Simulation summary

According to SCAN, neutral In on the Mg site (InMg) (site 3 of 5) in BiInMg14 [P4/mmm] (32-atom cell, chemical potentials of the pure elements) (remark: doubtful: it includes the strain energy of another functional's geometry) has a defect formation energy of -0.09 eV. At the GAM level, neutral Ca on the Ba site (CaBa) in CaSr2BaSe4 [P2/m] (32-atom cell, chemical potentials of the pure elements) (remark: doubtful: it includes the strain energy of another functional's geometry) shows a defect formation energy of -0.03 eV. According to r²SCAN+SOC, a neutral H interstitial in In5P2AsSb2 [Cm] (30-atom cell, from the pure elements) (remark: doubtful: it includes the strain energy of another functional's geometry) has a defect formation energy of 1.40 eV. According to LDA, a neutral Sb vacancy (site 5 of 8) in In5Al3Sb8 [Cm] (48-atom cell, from the pure elements) (remark: doubtful: it includes the strain energy of another functional's geometry) has a defect formation energy of 2.51 eV. According to HSE06, neutral Se on the S site (SeS) in Al2S2Se [I4_1md] (40-atom cell, chemical potentials of the pure elements) has a defect formation energy of 0.40 eV. At the r²SCAN+D3(BJ) level, a neutral Sc vacancy (site 2 of 2) in Sc3In2GaN6 [P-3m1] (36-atom cell, from the pure elements) shows a defect formation energy of 10.57 eV. At the r2SCAN level, a neutral Ni vacancy (next to 4 Co, 4 Mn and 4 Ni) in Mn2Co3Ni3 [P4mm] (32-atom cell, from the pure elements) shows a defect formation energy of 1.88 eV. According to PBEsol, neutral C in an interstitial position (C_i) in RhRu2 [P-3m1] (54-atom host supercell, Rh-rich regime) has a defect formation energy of 1.87 eV.